Computed values

Q: What does HSE give for interstitial H near the interface of SiO2 on relaxed Si0.75Ge0.25(001) (0.2 Å into the Si0.75Ge0.25 from interface 1, bonded to 2 Si at charge +1, bonded to 1 Si at charge -1) (remark: one site in one model; shallow levels aren't counted; its depth differs with its charge)?
A: The stable charge state q at E<sub>F</sub> = E<sub>V</sub> (Si<sub>0.75</sub>Ge<sub>0.25</sub>) is 1 e and the stable charge q at the Si<sub>0.75</sub>Ge<sub>0.25</sub> conduction-band edge Fermi level position is -1 e.

Q: What does TASK give for N on Si's site near the interface of pseudomorphic Si0.75Ge0.25 on Si(001) (0.3 Å into the Si from interface 1, at a site bonded to 4 Si) (remark: one site in one model; shallow levels aren't counted)?
A: The stable charge state q at E<sub>F</sub> = E<sub>V</sub> (Si<sub>0.75</sub>Ge<sub>0.25</sub>) is 0.00 e and the stable charge q at the Si<sub>0.75</sub>Ge<sub>0.25</sub> conduction-band edge Fermi level position is -1 e.

Task: estimate the r²SCAN result for H-decorated S_Si near the interface of a HfO<sub>2</sub>/SiO<sub>2</sub> stack on Si<sub>0.75</sub>Ge<sub>0.25</sub>(001) strained to the Si lattice (2.5 Å into Si<sub>0.75</sub>Ge<sub>0.25</sub> from interface 1 (top (001) face of Si<sub>0.75</sub>Ge<sub>0.25</sub>, in contact with SiO<sub>2</sub>)) (remark: one site in one model; shallow levels aren't counted).
Answer: stable charge state q at E<sub>F</sub> = E<sub>V</sub> (Si<sub>0.75</sub>Ge<sub>0.25</sub>) 1 e and stable charge q at the Si<sub>0.75</sub>Ge<sub>0.25</sub> conduction-band edge Fermi level position 0.00 e